DFT results

PBE0@PBE run on InAl5N6 (#12) finished: calculated smallest direct gap = 5.389 eV
PET-MAD-S 1.6+D3(BJ) (machine-learned potential) run on AlGaInSb3 (#44), (100)-oriented surface, 11.1 Å film finished: surface formation energy = 0.67 J/m²
GGA-PBE run on AgNi (#166) finished: max. atomic spin moment ms = 0.220 Bohr magnetons
GGA-PBE run on Rb2CdI4 (I4/mmm) finished: formation energy per atom = -1.25 eV/atom
r2SCAN+rVV10 run on GeSSe (#164) finished: N(E) within ~0.4 eV of EF = 0.147 states/eV per atom
r²SCAN run on Ga4As3Sb (#25) finished: D_calc = 5.365 g/cm3, mean nearest-neighbor separation = 2.479 Å, cell length a = 4.095 Å, unit-cell parameter b = 8.194 Å, lattice parameter c = 5.767 Å, average nearest-neighbor distance around Ga (CN = 4) = 2.506 Å
GGA-PBEsol run on Sr2BaO3 (#164), (10-10)-oriented surface, 12.8 Å film finished: CBM depth below vacuum = 1.99 eV
r²SCAN run on Hf2Au (I4/mmm), (001) surface, 11.6 Å film finished: N(E) within ~0.2 eV of EF = 1.375 states/eV per atom
LDA run on ZnCdTe2 (#156), (11-20)-oriented surface, 8.8 Å film (remark: doubtful: it includes the strain energy of another functional's geometry) finished: surface formation energy = 0.31 J/m²
PET-MAD-S 1.6 (machine-learned potential) run on PtHfSi2 (#26) finished: B0 = 147 GPa
PET-OMat-S (machine-learned potential) run on Y2LiNaS4 (#12) finished: B0 = 46 GPa
PET-OMAD-S (machine-learned potential) run on PdPtW (#44), neutral antisite palladium on the tungsten sublattice, under -1.2% of biaxial strain in the (001) plane (on the ordered crystal's own axes), 27-atom cell, from the pure elements finished: formation enthalpy = 0.41 eV
LDA (VWN) run on Pd (Fm-3m), (110) surface, 9.6 Å film (remark: doubtful: it includes the strain energy of another functional's geometry) finished: surface formation energy = 2.24 J/m² [experiment: Pd (fcc, Fm-3m): mean surface energy 2.1 J/m²]
GGA-PBEsol run on AuBe5-type Cu5Zr finished: N(E) within ~0.4 eV of EF = 0.464 states/eV per atom
PBEsol+D3(BJ) run on Cu3Li (#139), (100)-oriented surface, 9.1 Å film (remark: doubtful) finished: N(E) within ~0.2 eV of EF = 0.273 states/eV per atom
GGA-PBEsol run on Ge3Si3N8 (#166), neutral vacancy on the silicon sublattice, 28-atom cell finished: average outward displacement of the defect's nearest neighbors = 0.169 Å, largest atomic shift in the host crystal = 0.273 Å
GGA-PBE run on TiZrN2 (#166), iron-on-titanium substitution, 1 in 7 finished: N(E) within ~0.4 eV of EF = 0.391 states/eV per atom, spin polarization P close to the Fermi level = -12.78 %, net μ_spin per cell = 3.243 Bohr magnetons, max. atomic spin moment ms = 3.045 Bohr magnetons
HSE06 run on MgTe3 (#113), (100)-oriented surface, 11.7 Å film (remark: doubtful: the cells may differ in a second way, such as a distortion that only some of them made, so their differences needn't come from the stated change) finished: calculated band gap = 1.32 eV
PBE+D3(BJ) run on tellurium monoiodide, chlorine-on-iodine substitution (2-fold site) in a sheet, 1 in 16 finished: CBM depth below vacuum = 4.60 eV
GGA-PBEsol run on InHf3N4 (#221), neutral vacancy on the hafnium sublattice, 64-atom cell, from the pure elements finished: formation enthalpy = 1.79 eV
GGA-PBE run on ZrHfSi2O8 (#119) finished: calculated band gap = 4.68 eV
GGA-PBE run on SiGe5N8 (#6), neutral vacancy on the germanium sublattice (site 1 of 5), 28-atom cell finished: net μ_spin per cell = 4 Bohr magnetons, max. atomic spin moment ms = 0.329 Bohr magnetons
GGA-PBE run on AlIn2ScN4 (#111), silicon-on-aluminum substitution, 1 in 4 (remark: doubtful) finished: energy of substitution = 0.82 eV
GGA-PBEsol run on In2CuAu3, film, in (110) orientation,, about 8 Å thick, with Sn for the outermost In finished: N(E) within ~0.2 eV of EF = 0.423 states/eV per atom